First-principles data

According to HISS, a 2D sheet of Hf₃TiSe₈ has a calculated maximum gap around the Fermi energy of 1.262 eV and a calculated energy separation between the highest filled and lowest empty states of 1.262 eV.